Calculations on Ta<sub>2</sub>NbWO<sub>8</sub> in P-1 with PET-OMAD-S (machine-learned potential) (remark: doubtful: the cell and its end members may not have kept one structure) yield an alloy formation enthalpy from the C2/m parent compounds Nb<sub>3</sub>WO<sub>8</sub> and Ta<sub>3</sub>WO<sub>8</sub> of -5.093 meV per atom. Calculations on TaNb2WO8 in P-1 with PBE (remark: doubtful: the cell and its end members may not have kept one structure) yield an alloy formation enthalpy from the C2/m parent compounds Nb<sub>3</sub>WO<sub>8</sub> and Ta<sub>3</sub>WO<sub>8</sub> of -1.252 meV per atom.